Simulation summary

| Crystal | Space group | Case | Functional | Remark | Result | experimental value |
|---|---|---|---|---|---|---|
| Al4C2SSe | I-4 | - | DFT (PBEsol) | - | calculated widest gap near the Fermi level 1.359 eV; calculated gap between filled and empty levels 1.359 eV | - |
| GaAl6P4As3 | No. 44 | neutral As antisite on the P site (As_{P}) (site 2 of 2), 28-atom cell | DD-RSH-CAM | - | calculated widest gap near the Fermi level 1.922 eV; calculated gap between filled and empty levels 1.922 eV | - |
| cubic Y2O3 | - | Pb atom occupying an Y lattice site (Pb_{Y}) (site 1 of 2), 1 in 16 | hybrid DFT (HSE06) | - | calculated widest gap near the Fermi level 2.913 eV; calculated gap between filled and empty levels 0.989 eV; net spin moment of the cell 1 μB; largest spin moment on one atom 0.222 μB | undoped Y2O3 (cubic, Ia-3): band gap 5.6 eV |
| Bi2Sb4STe8 | P1 | As substituting for Bi (next to 2 S and 4 Te), 1 in 4 | revM06 | - | calculated widest gap near the Fermi level 1.893 eV; calculated gap between filled and empty levels 1.893 eV | - |
| Tl2HgSe2 | P21/c | - | hybrid DFT (HSE06) | - | calculated widest gap near the Fermi level 1.147 eV; calculated gap between filled and empty levels 1.147 eV | - |
| ScIn2Ga3N6 | Cm | neutral N vacancy (site 1 of 6), 36-atom cell | hybrid DFT (HSE06) | - | calculated widest gap near the Fermi level 2.327 eV; calculated gap between filled and empty levels 0.000 eV | - |
| BaLaNO | No. 29 | neutral vacant La site (Va_{La}), 32-atom cell | PBEsol+D3(BJ) | doubtful | calculated widest gap near the Fermi level 1.167 eV | - |
| InGa2Al4P7 | No. 44 | neutral vacant P site (Va_{P}) (site 3 of 7), 28-atom cell | DFT (r2SCAN) | - | calculated widest gap near the Fermi level 0.919 eV; calculated gap between filled and empty levels 0.000 eV | - |